DFT results

Formula; Space group; Method; Result
Ba2LaPtO6; Fm-3m; r²SCAN; max. NQR freq. (O) 1.61 MHz
cubic Ra2AgIO6; Fm-3m; r²SCAN; max. NQR freq. (O) 2.78 MHz
tetragonal LaTc2Al2B; P4/mmm; r²SCAN; max. NQR freq. (B) 0.810 MHz
rhombohedral AcHI; R-3m; r2SCAN+rVV10; max. NQR freq. (I) 23.2 MHz